PBEsol on HSE06 geometries gives a Si vacancy (charge +1; spin moment 1 μB; 3.9 Å into the 4H-SiC from the interface at the C face (000-1) of 4H-SiC; nearest its centre are C at 0.4 Å, C at 1.7 Å and C at 1.7 Å) in a stack of SiO2 on the polar faces of 4H-SiC (model 4) (remark: atoms' shifts narrowly missed their lab check; one small model of the interface; atoms move off their sites) an initial-state C 1s binding energy shift due to the defect, for a single atom 0.4 Å from the defect centre of 2.47 eV, a defect-induced C 1s XPS binding energy shift in the initial-state approximation, averaged over the 2 atoms forming the lower-valued of 2 sets located 1.7 Å from the center of the defect of 1.06 eV, a defect-induced initial-state C 1s binding-energy shift for one atom 1.7 Å from the defect center (higher-valued of 2 site types at that distance) of 1.10 eV, a defect-induced Si 2p XPS binding energy shift in the initial-state approximation, averaged over the 5 atoms forming the lower-valued of 2 sets located 3.0 Å from the center of the defect of 0.41 eV, a defect-induced initial-state Si 2p binding-energy shift for one atom 3.0 Å from the defect center (higher-valued of 2 site types at that distance) of 0.45 eV and a defect-induced Si 2p XPS binding energy shift in the initial-state approximation, averaged over the 2 atoms forming the lower-valued of 2 sets located 3.1 Å from the center of the defect of 0.26 eV.